Calculated properties

We ran r2SCAN on BaCeN2 (P63/mmc, hexagonal) and found that its net magnetic moment μ is 0.0 μ_B/atom.

When ScTa3 (Fm-3m, cubic) is calculated with r2SCAN, the cell volume per atom is 19 Å³ per atom.